{"formula": "4H-SiC", "sg": "P63mc", "case": "Ca on Si's site, 4H polytype, charge +1, spin 3/2, on the quasi-cubic site of Si, about Cs symmetry, nucleus: C with 4 Si at 1.86 to 1.90 Å, 5.54 Å from the atom with the most spin, mean of 2 alike", "xc": "DFT-HSE06", "remark": "a state with opposed spins is lower; the ground state is unsure", "A_iso(¹³C) [MHz]": 3.05, "dipolar part of the ¹³C hyperfine interaction, (A∥ − A_iso)/2 [MHz]": 2.45, "atomic spin population (Voronoi partitioning) [electrons]": 0.061, "PAW-sphere s spin population of the atom [electrons]": 0.003, "atomic p spin population ρ_p (PAW sphere) [electrons]": 0.039}
{"formula": "C", "sg": "Fd-3m", "case": "Mg on C's site next to a vacancy of C, charge -3, spin 1/2, about Ci symmetry, nucleus: C with 4 C at 1.53 to 1.55 Å, 4.45 Å from the atom with the most spin, mean of 2 alike", "xc": "r2SCAN on HSE06 geometries", "remark": "in a test radical the isotropic part was over 25% off the all-electron value", "A_iso(¹³C) [MHz]": 9.95, "dipolar part of the ¹³C hyperfine interaction, (A∥ − A_iso)/2 [MHz]": 1.47}
{"formula": "h-BN", "sg": "P63/mmc", "case": "C on B's site next to C on B's site, at the measured lattice, charge +1, spin 1/2, about C2v symmetry, nucleus: C with 3 N at 1.39 Å, part of the defect and with the most spin, mean of 2 alike", "xc": "PBEsol on HSE06 geometries", "A_iso(¹³C) [MHz]": 26.4, "dipolar part of the ¹³C hyperfine interaction, (A∥ − A_iso)/2 [MHz]": 34.6, "atomic spin population (Voronoi partitioning) [electrons]": 0.276}